CaScB2O6 (space group R-3, no. 148) by r2SCAN → K_0 111 GPa